Calculated properties

1. TaNbC2 (R-3m), +3% biaxial strain in the (0001) plane: r2SCAN+D3(BJ) density of states within about 0.2 eV of the Fermi level 0.341 states/eV per atom, mean Fermi velocity 7.510 10⁵ m/s, energy relative to the unstrained cell 38.26 meV/atom, mean in-plane stress, positive in tension 17.65 GPa
2. Au₂SnSe₃ (No. 44): PET-MAD-S 1.6 (machine-learned potential) bulk modulus 39 GPa